triclinic C2H6N10O2 (P-1), at p = 3 GPa by HSE06+D3 (remark: doubtful: two programs disagree under rVV10) → CBM effective mass 2.68 m₀
hexagonal Ba2TlPCl2 (P-6m2) by DFT (LDA) → CBM effective mass 0.32 m₀
triclinic C6H5BrN2 (P-1), at p = 4 GPa by r²SCAN+D4 (remark: doubtful) → CBM effective mass 1.40 m₀
TiO2(B), [100] axis strained uniaxially by -0.5% by DFT (r2SCAN) → CBM effective mass 2.10 m₀; vs experiment: unstrained TiO2 (anatase, I41/amd): electron mass = 1 m_e (smallest effective mass, slightly oxygen-deficient)